DFT results

When the reaction Ru(tmm)(CO)3 → C7H5O3Ru* + H* (by C-H scission; Ru(tmm)(CO)3 = tricarbonyl(trimethylenemethane)ruthenium) at a full inhibitor layer of (dimethylamino)trimethylsilane (bound by SiMe3(NMe2) → SiC5H14N* + ½ H2; 1.8 per nm²) on bare (111) face of platinum (cell footprint 1.67 nm²) is calculated with rev-vdW-DF2//r²SCAN+rVV10 (remark: not checked against measurements; other bonds change too; the inhibitors move aside, over an unknown barrier), the reaction energy before product desorption, relative to the separated reactants is -0.51 eV. We ran r2SCAN on A15 CoV$_3$ (at the r2SCAN equilibrium geometry) and found that its ballistic conductance per unit area across the (001) plane is 0.525 ×10¹⁵ S/m², its ballistic conductance per unit area across the (110) plane is 0.533 ×10¹⁵ S/m² and its ballistic conductance per unit area across the (111) plane is 0.552 ×10¹⁵ S/m². When an Al atom (in CH3Al; bonded to C, and to 2 O of the surface) of the adsorbed product of the step O-H* + O-AlMe2* → (O)2AlMe* + CH4 (earlier: AlMe3 monomer binds at O-H and loses Me as CH4) on a-SiO$_2$ functionalized with OH at 4.1 groups/nm² (surface concentration Γ = 0.69 nm⁻²) is calculated with PBEsol ΔSCF on r²SCAN+rVV10 geometries (remark: not checked against measurements; one small patch, and a learned potential made the glass; the surface is metastable, as it has a lower form; the product may have lower forms), the XPS chemical shift of Al 2p3/2 with respect to Al bound to 3 C in gaseous trimethylaluminium is 1.32 eV. We ran rev-vdW-DF2 on the band of the symmetric C-H stretch of CH3 bonded to Si (3 modes per cell) at the reacting site after the step SiMe3(NMe2) → SiMe3* + NMe2* on bare α-Al2O3(0001) (1.4 nm² cell) (remark: such values missed their lab check in r2SCAN+rVV10; the product may have lower forms) and found that its intensity-weighted harmonic frequency ΣI_iω_i/ΣI_i is 2929 cm-1. When a free-standing (010) film of 8 cation layers cut from non-polar orthorhombic (Pbcn) Hf0.5Zr0.5O2 (indexed on a 4.9 × 5.7 × 5.2 Å cell, Hf and Zr in alternate planes, bare) is calculated with r²SCAN+rVV10 (remark: not checked against measurements), the d_1,2 (cation layers numbered from the higher-E$_{vac}$ surface) is 2.796 Å, the d_2,3 (cation layers numbered from the higher-E$_{vac}$ surface) is 2.836 Å, the d_3,4 (cation layers numbered from the higher-E$_{vac}$ surface) is 2.842 Å, the d_4,5 (cation layers numbered from the higher-E$_{vac}$ surface) is 2.844 Å, the d_5,6 (cation layers numbered from the higher-E$_{vac}$ surface) is 2.840 Å and the d_6,7 (cation layers numbered from the higher-E$_{vac}$ surface) is 2.830 Å. We ran LDA on perovskite SrTiO$_3$:Ca (4 Ca_Sr per 8 f.u.) (one quasi-random cell, (001) film at 0% biaxial strain, space group Pm) (remark: not checked against measurements; for one orientation of the dopants) and found that its average in-plane stress (tensile positive) is -0.5 GPa. We ran HISS on Cl on O's site in amorphous In-Zn oxide (In:Zn = 1:2) (remark: a learned potential made the glass; not checked against measurements; the sites that gave a value needn't be typical) and found that its intersite standard deviation of the energy change on filling the oxygen vacancy (per ½Cl$_2$ consumed, vacant site charge 0, filled site charge +1, ε$_F$ at the CBM) is 0.38 eV and its intersite standard deviation of the energy change on filling the oxygen vacancy (per ½Cl$_2$ consumed, vacant site charge +2, filled site charge +1, ε$_F$ at the CBM) is 0.59 eV. When ZrO$_2$ in the tetragonal P42/nmc structure with Ga replacing 6.25% of the cations, charge-balanced by vacancies on 1.56% of the O sites (+1% biaxial strain relative to the polar phase's (001) plane, lowest-energy orientation for this phase, one Zr$_{30}$Ga$_2$O$_{63}$ SQS cell) is calculated with r²SCAN+rVV10 (remark: the tetragonal cell is distorted, and is tetragonal only on average), the mass density is 5.896 g/cm³ and the ω$_{eff}$ of the polar phonons is 224 cm-1. When one H substituting for O in amorphous In-Ga-Zn oxide (In:Ga:Zn = 2:1:2) (per-site values, averaged) is calculated with DD-PBE0 + transition-state theory with r²SCAN prefactors (remark: a learned potential made the glass; not checked against measurements; in r2SCAN it would probably ionise first at some sites), the log10 of the rate in Hz at 100 °C for the lowest-barrier hop that takes H off a metal and into a hydroxyl, charge +1 is -3.1, the log10 of the rate in Hz at 250 °C for the lowest-barrier hop that takes H off a metal and into a hydroxyl, charge +1 is 1.5 and the log10 of the rate in Hz at 400 °C for the lowest-barrier hop that takes H off a metal and into a hydroxyl, charge +1 is 4.1. When the 4H polytype of SiC (P6₃mc) with antimony substituted for 2.78% of its carbon atoms (1.3×10²¹ dopants per cm³) (uncharged dopants in a regular array, each on a hexagonal site next to 4 silicon atoms, r2SCAN lattice as before doping, 3m symmetry at the dopant, SOC ignored) is calculated with LAK on r²SCAN geometries (remark: not checked against measurements; another form is close in energy, and other methods may prefer it; the valence band edge is ill-defined), the change in energy with doping of the lowest level arising from valence band edge splitting is -0.263 eV, the spectral weight carried by the lowest component of the split valence band maximum is 61 %, the doping-induced shift of the second-lowest VBM-derived level is 0.696 eV and the spectral weight of the second-lowest sublevel of the split valence band edge is 33 %. We ran r2SCAN on an O atom (bonded to 2 Ga; to 3 Ga without the defect; 3.50 Å from the defect) at interstitial H (charge +1; as a hydroxyl; nearest metals Ga at 2.3 Å, Ga at 2.4 Å, Ga at 2.5 Å, Ga at 2.8 Å and Ga at 3.4 Å) in amorphous In-Ga oxide (In:Ga = 1:5) (remark: such values missed their lab check; a learned potential made the glass; includes a lasting rearrangement of the glass; the sign means little, as η is near 1) and found that its ¹⁷O C_Q is 4.54 MHz and its η (EFG) is 0.92. We ran ωB97M-V//ωB97X-D3(BJ) on the AlCl3·(CH3)2NNH2 adduct preceding gas-phase protolysis to Al(CH3N(CH3)NH)Cl2 and HCl (in the singlet electronic state) (remark: not checked against measurements) and found that its enthalpy relative to the separated reactants at 298 K is -180.8 kJ/mol. We ran ωB97M-V//ωB97X-D3(BJ) on the gas-phase dissociation RuCpH(CO)⁻ → RuH(CO) + Cp⁻ (remark: not checked against measurements) and found that its fragmentation energy at 0 K is 3.37 eV. We ran DD-r²SCAN on a Si atom occupying a Zn lattice site in wurtzite zinc monoxide (lowest-energy structure taken separately for each charge) (remark: not checked against measurements) and found that its lowest principal value of the elastic dipole tensor for q = +2, E$_F$ = E$_{VBM}$ (positive = expansive) is -0.2 eV, its middle principal elastic dipole moment at charge +2, Fermi level at VBM (sign convention: positive expands the crystal) is 1.7 eV and its maximum eigenvalue of the elastic dipole tensor P$_{ij}$ for q = +2 and E$_F$ = E$_{VBM}$ (positive = expansive) is 1.7 eV. We ran r²SCAN+rVV10 on a regular In-O bond near the interface of amorphous Al2O3 on bixbyite In2O3(001) (0.6 Å into the bixbyite In2O3 from interface 2, total charge 0, reaction: In-O + H2O → In-OH + H-O) (remark: one path at one site in one model; not checked against measurements) and found that its back-reaction barrier, E$_b$,rev is 0.27 eV. When the (103) surface of ZrAl3 (I4/mmm) (outer planes as cut: Al/Al/Al/Zr at depths of 0.0/0.4/0.8/1.2 Å, axes: 4.0 × 4.0 × 17.3 Å) is calculated with rev-vdW-DF2 (remark: not checked against measurements), the surface formation energy (at mid-range chemical potentials) is 1.79 J/m2, the surface formation energy (Al-poor limit) is 1.82 J/m2 and the surface formation energy (Al-rich limit) is 1.75 J/m2. When the reaction Mo(N(CH3)2)4(NH2)* → Mo(N(CH3)2)4(NH)* + H* on Mo/N-terminated β-Mo2N(001) is calculated with rev-vdW-DF2 (remark: this method missed its lab check), the reaction barrier measured from the adsorbed reactant is 1.12 eV. When the reaction Ti(CH3CH(CH3)O)(NH2)* → Ti(CH3CH(CH3)OH)(NH)* on N/Ti-terminated TiN(100) is calculated with harmonic transition-state theory on r²SCAN+rVV10//rev-vdW-DF2 (remark: the same calculation in rev-vdW-DF2 missed its lab check on barriers), the log10(k$_1$/s⁻¹), forward step, T = 200 °C is -13.0, the log10(k$_1$/s⁻¹), forward step, T = 300 °C is -8.4, the log10(k$_1$/s⁻¹), forward step, T = 400 °C is -5.2 and the common logarithm of the rate constant of the back reaction in s⁻¹ at 300 °C is 8.4. We ran PBEsol on a (001) superlattice of rock-salt MgO and CaO (3 and 1 cation planes in turn, stress-free, space group P4/mmm) (remark: not checked against measurements) and found that its lowest Γ-point optical phonon frequency (16-atom cell, no LO-TO splitting) is 136 cm-1 and its max. optical phonon freq. at Γ (16-atom cell, no NAC) is 612 cm-1. When the reaction Rh(C2H4)2(acac)* → Rh(C2H4)2* + acac* on Rh(211) precovered with 11.2 B per nm² (1.78 nm² cell, acac: acetylacetonate) is calculated with optB88-vdW//rev-vdW-DF2 (remark: the same calculation in rev-vdW-DF2 missed its lab check on clean surfaces' barriers; DFT didn't follow the whole path), the reaction barrier measured from the adsorbed reactant is 0.64 eV and the transition-state energy relative to the gas-phase reactant is -2.17 eV. When an isolated slab with 6 metal-atom layers built from bulk P21/c HfO$_2$ in the (-111) orientation (adsorbate-free, 1 Ca substituted for Hf and 1 O removed per 44 Å² cell, Ca at surface cation sites) is calculated with r²SCAN on r²SCAN+rVV10 geometries (remark: not checked against measurements), the solution energy (taking up rock-salt CaO and giving off monoclinic HfO2) is -0.648 eV per Ca and the vacuum-level offset of the doped film minus that of the undoped film (dopant-side face relative to the opposite face) is -0.91 eV. When 2H-MoS2 (P63/mmc) with Nb on 2% of the Mo sites (3.7×10²⁰ cm⁻³) (bulk layered crystal, periodic array of neutral dopants, at the undoped r2SCAN+rVV10 lattice, no spin-orbit coupling) is calculated with TASK on r²SCAN+rVV10 geometries (remark: the same calculation in HSE06 missed its lab check), the optical effective mass of holes m*$_{opt}$ is 0.765 m₀ and the bare plasma energy is 0.816 eV. When the (110) twin boundary of monoclinic ZrO$_2$ is calculated with r2SCAN (remark: a lower structure may exist), the distance from the centre of the largest interstitial void to the nearest atomic nucleus is 2.17 Å. When vacancy-compensated Ti-doped rocksalt Al$_{0.67}$Sc$_{0.33}$N (Ti on 18.8% and vacancies on 6.25% of all cation sites) (fully relaxed, single Al$_{20}$Sc$_{16}$Ti$_9$N$_{48}$ SQS) is calculated with r²SCAN+rVV10 (remark: the same calculation in HSE06 missed its lab check), the calculated electronic band gap (counting any defect levels) is 0.49 eV.